DFT results

* BaVNiAsP (C222_1): SOGGA (remark: doubtful: it includes the strain energy of another functional's geometry) BaVNiP2–BaVNiAs2 mixing energy (I-4m2 endmembers as reference) 2.777 meV atom⁻¹